Computed values

PBEsol predicts that B2 yttrium arsenide has an E_form of -1.11 eV/atom. As measured, YAs (NaCl structure, Fm-3m) has a formation enthalpy of -77.4 kcal/mol, or -1.68 eV/atom.